First-principles data

surface reaction cyclo[CH2CH2CH2CH2CH2CH2](ads) → cyclo[CH2CH2CH2CH2CH2CH](ads) + H(ads) on Ru(10-11) by optB88-vdW//rev-vdW-DF2 (remark: the same calculation in rev-vdW-DF2 missed its lab check) -> activation energy from the adsorbed reactant 0.65 eV, transition-state level on the energy profile, with the gas-phase reactant as zero -0.18 eV